Within transition-state theory on r2SCAN+rVV10, the reaction [C2H6N]* + Hf(MeCp)2Me2 → Me* + [C2H6N]Hf(MeCp)2Me (Hf(MeCp)2Me2 = dimethylbis(methylcyclopentadienyl)hafnium) at a full inhibitor layer of bis(dimethylamino)dimethylsilane (bound by SiMe2(NMe2)2 → SiC4H12N* + C2H6N*; 1.3 per nm²) on bare (110) face of tungsten (surface cell area 1.48 nm², p = 10 Pa) (remark: not checked against measurements; from a constrained structure, not a true saddle; the separated products may be too high; with estimated vibrations) is found to have a log10 of the net rate per site in s⁻¹, ignoring competing reactions (150 °C) of -25.8, a log10 of the net rate per site in s⁻¹, ignoring competing reactions (250 °C) of -21.5 and a log10 of the net rate per site in s⁻¹, ignoring competing reactions (350 °C) of -18.5.